DFT results

[SevenNet-0 (machine-learned potential)] Ir4CuAl5 in P4/mmm, (110) surface plane, 8.4 Å thick: surface energy = 1.4 J/m2
[hybrid DFT (HSE06)] Ir2PdSn4 in R-3m, (10-11) surface, 3.6 Å film (remark: doubtful: it includes the strain energy of another functional's geometry): surface energy = 1.0 J/m2
[HISS] TlCdSbBr6 in P312, (11-20) surface plane, 7.1 Å thick (remark: doubtful: it includes the strain energy of another functional's geometry): surface energy = 0.0 J/m2
[hybrid DFT (HSE06)] Mg4Ag5Bi in P4/mmm, (110) surface plane, 9.5 Å thick (remark: doubtful: it includes the strain energy of another functional's geometry): surface energy = 0.7 J/m2
[SevenNet-0+D3(BJ) (machine-learned potential)] Ga2Al2NP3 in R3m, (11-20) surface plane, 5.5 Å thick: surface energy = 0.9 J/m2
[r2SCAN+rVV10] Ga2AlBAs4 in Cm, (010) surface plane, 9.6 Å thick: surface energy = 0.8 J/m2
[DFT (PBEsol)] La2Ag2SiSn in P3m1, (11-20) surface, 9.3 Å film: surface energy = 1.2 J/m2
[DFT-LDA] Ti3Co2Cu in P4/mmm, (110) surface plane, 6.3 Å thick (remark: doubtful: it includes the strain energy of another functional's geometry): surface energy = 2.3 J/m2
[DFT (r2SCAN)] WMoC2 in Imm2, (100) surface, 5.8 Å film: surface energy = 3.8 J/m2
[SOGGA] K3LaBr6 in R-3, (11-20) surface, 12.4 Å film (remark: doubtful: it includes the strain energy of another functional's geometry): surface energy = 0.2 J/m2
[HISS] PtNi6Zn2 in C2/m, (100) surface, 15.1 Å film (remark: doubtful: it includes the strain energy of another functional's geometry): surface energy = 0.6 J/m2
[hybrid DFT (HSE06)] Zr4CuGa in P4/mcc, (101) surface, 6.1 Å film (remark: doubtful: it includes the strain energy of another functional's geometry): surface energy = 1.7 J/m2
[DFT (r2SCAN)] Rb2PtTe2 in Immm, (100) surface, 10.0 Å film: surface energy = 0.7 J/m2
[DFT (PBEsol)] TaMoNiAl in F-43m, (110) surface plane, 10.8 Å thick: surface energy = 2.3 J/m2
[DFT (r2SCAN)] Y3Pd2 in P4/mbm, (100) surface, 7.7 Å film: surface energy = 1.2 J/m2
[hybrid DFT (HSE06)] RbLiO in Pnma, (100) surface, 9.7 Å film (remark: doubtful: it includes the strain energy of another functional's geometry): surface energy = 0.5 J/m2
[r2SCAN+rVV10] LaFeSi2 in Cmcm, (100) surface plane, 10.3 Å thick (remark: doubtful: it includes the strain energy of another functional's geometry): surface energy = 1.5 J/m2
[HISS+SOC] VMo in Pm-3m, (110) surface plane, 10.7 Å thick (remark: doubtful: it includes the strain energy of another functional's geometry): surface energy = 3.2 J/m2
[DFT-LDA] KVCl6 in F-43m, (110) surface plane, 6.8 Å thick (remark: doubtful: it includes the strain energy of another functional's geometry): surface energy = 0.1 J/m2
[DFT (PBEsol)] Ru2AlSi in P4/mmm, (110) surface, 8.3 Å film: surface energy = 2.4 J/m2
[DFT (PBEsol)] BaZn3Ga in I4mm, (100) surface, 9.0 Å film: surface energy = 0.8 J/m2
[r2SCAN+SOC] Pt2CuZn in R-3m, (11-20) surface plane, 5.5 Å thick (remark: doubtful: it includes the strain energy of another functional's geometry): surface energy = 1.8 J/m2
[DFT (r2SCAN)] HfAuZn4 in P6/mmm, (11-20) surface plane, 8.6 Å thick: surface energy = 1.4 J/m2
[PET-MAD-S 1.6 (machine-learned potential)] ordered CdSe0.5Te0.5 in P4/nmm, (100) surface plane, 4.2 Å thick: surface energy = 0.3 J/m2